magnesium zirconium trioxide (No. 161) was studied in r²SCAN+rVV10, where its energy separation to the next conduction band at the CBM equals 0.21 eV, its closest approach in energy of the top valence band to the next lower band around the VBM equals 0.00 eV, its mh* along the lightest direction equals 3.89 m₀, its hole effective mass in the heaviest direction equals 6.39 m₀, its magnitude of the exchange splitting of the valence band edge equals 0.00 eV and its vertical energy spacing from the valence band edge to the next band below equals 0.12 eV.

Within DFT-r2SCAN, MnIr4 (No. 87) is found to have a largest site-resolved magnetic moment of 3.54 μB, a magnetisation μ0M of 0.00 T, a Fermi-level spin polarization magnitude of 0.00 % and a ferromagnetic stabilization energy relative to the lowest competing magnetic order of -110 meV per magnetic atom.

Within DFT-r2SCAN, Gd3GaO (No. 62) is found to have an atomic volume of 21.9 Å³ per atom.

The (10-11) surface of hexagonal Rb3Bi was studied in r²SCAN+rVV10, where its surface energy per unit area equals 0.25 J/m².

Within DFT-r2SCAN, Fe2Co2Al (No. 166) is found to have a degree of elongation of the equilibrium particle shape of 1, a flatness of the Wulff construction of 1.02, an average surface energy γ_avg of the Wulff particle of 2.49 J/m², a formation energy ΔEf for a 5 nm crystallite of -0.053 eV per atom and a Wadell sphericity of the Wulff polyhedron of 0.95.

Within DFT-r2SCAN, the (010) surface of Zr4N (No. 64) is found to have a surface energy per unit area of 1.71 J/m².

Within the Bethe-Salpeter equation (on r²SCAN's bands), Ruddlesden-Popper dibarium stannate (No. 139) (gap: HSE06) is found to have a BSE binding energy of the lowest singlet exciton of 0.364 eV, an energy offset ΔE of the lowest optically bright exciton from the lowest singlet state of 0.000 meV, a splitting between the lowest singlet and the first non-dark singlet of 0.000 meV, a total oscillator strength of the lowest bright exciton of 1.49 per nm³, a lowest bright exciton oscillator strength for optimally polarised light of 2.2 per nm³ and an E(S1) − E(T1) of 88.4 meV.

Within DFT-r2SCAN, interstitial nitrogen in Ge5Si11 (No. 1) is found to have an E_bind (single N interstitial) of -0.89 eV, a volume change on inserting one N atom of 6.2 Å3 and a ΔM_tot of the cell on adding one N atom of 1 μB.

Sn7TaO16 (No. 5) was studied in r²SCANh, where its enthalpy of formation equals -1.96 eV per atom.

The (100) surface of Ba2Ir3O8 (C2/m) was studied in DFT-r2SCAN, where its surface energy per unit area equals 0.69 J/m².

Within optB88-vdW, Ba4O3 (No. 166) is found to have a D_calc of 5.47 g/cm3, an energy above the lowest-energy combination of other phases of 52 meV atom⁻¹ and a DOS at EF of 0.43 per eV per atom.

InGaO2 (No. 155) was studied in DFT-HSE06, where its computed VBM–CBM gap equals 1.41 eV.

Cr3S4-type FeTi2S4 (No. 12) was studied in DFT-r2SCAN, where its atomic volume equals 16.9 Å³ per atom.

Within DFT-r2SCAN, Nb12InAl3 (No. 47) is found to have a D_calc of 7.67 g/cm3, an energy above the lowest-energy combination of other phases of 33 meV atom⁻¹, a cohesive energy of 5.81 eV per atom and a DOS at EF of 1.30 per eV per atom.

Within RPBE, the (041) surface of LaCu4Si2 (Cmmm) (remark: on (041), next to La and Si) is found to have a RPBE energy barrier for dissociative chemisorption of N2(g) of 1.55 eV, a dissociation barrier of adsorbed N2 (RPBE) of 1.68 eV, an ETS for N2 dissociation in RPBE of 1.55 eV and a dissociative chemisorption energy of N2 with fragments on neighbouring sites at the RPBE level of 0.15 eV.

Within DFT-r2SCAN, Zr2Fe3Si (No. 194) is found to have a magnetic moment per atom of 0.74 Bohr magnetons per atom.

The (112) surface of NbRhSi (No. 62) was studied in DFT-r2SCAN, where its surface energy per unit area equals 2.44 J/m².

The (116) surface of NaPd2Ag (No. 139) was studied in DFT-r2SCAN, where its surface energy per unit area equals 0.97 J/m².

The (116) surface of Ca2MnPd7P3 (I-4m2) was studied in DFT-r2SCAN, where its r2SCAN-calculated hydrogen adsorption energy ΔE_H equals -0.65 eV, its r2SCAN-calculated oxygen adsorption energy ΔE_O equals 0.52 eV and its r2SCAN adsorption energy of H relative to that of O equals -1.16 eV.

Within DFT-r2SCAN, Mg5Al7O16 (No. 10) is found to have an enthalpy of formation of -3.11 eV per atom.

Within DFT-HSE06, stannite CuZn2GaSe4 (I-42m) is found to have a magnetic moment per atom of 0.00 Bohr magnetons per atom.

The (011) surface of Mo11RhSi24 (No. 1) was studied in DFT-r2SCAN, where its surface energy per unit area equals 1.69 J/m².

Within DFT-r2SCAN, the (0001) surface of Ca5InAl5 (No. 187) is found to have a r2SCAN-calculated energy of nondissociative adsorption of NH3 of -0.75 eV.

Within DFT-r2SCAN, HfCrGe (No. 189) is found to have a magnetic moment per atom of 0.68 Bohr magnetons per atom.